Computed values

When Li2O in No. 189 is calculated with r²SCAN, the total magnetic moment per atom is 0.0 Bohr magnetons per atom.
When RbSbO3 in No. 201 is calculated with r²SCAN, the shear modulus μ is 55 GPa and the Young's modulus is 138 GPa.
We ran diffusion Monte Carlo on cohesion (with LDA's fixed nodes, against r2SCAN) on Y2O2(CN2) in No. 164 and found that its ΔE_coh (DMC − DFT) is 0.10 eV/atom.
When Mg2Ga2O3 in No. 194 is calculated with r²SCAN, the ρ is 4.55 g/cm3, the energy above the lowest-energy combination of other phases is 273 meV/atom, the energy of cohesion is 4.46 eV/atom and the density of states at the Fermi level is 0.16 per eV per atom.